Simulation summary

Task: estimate the r2SCAN+rVV10 result for a shorted capacitor of polar (Pca21) Hf0.5Zr0.5O2 (111) between Ru(0001) electrodes (6 cation planes thick, ordered alloy, hcp Ru strained to fit the film, abrupt single-domain model, polarization counted from cubic fluorite, with La in place of all the outermost cations and 1/2 O removed for each outermost cation at its top interface, polarized away from the top interface, at the interface that the polarization points toward) (remark: not checked against measurements).
Answer: number of contacts per unit area between film Hf and electrode Ru atoms 13.3 per nm², d_min(Hf_film–Ru_electrode) 3.01 Å and average Hf(film)–Ru(electrode) bond length 3.31 Å